hexagonal Nb4B7C in P-6m2 by MS-B86bl (remark: doubtful: the cell and its end members may not have kept one structure) -> mixing enthalpy with respect to P63/mmc NbB2 and P63/mmc NbC2 0.069 meV atom⁻¹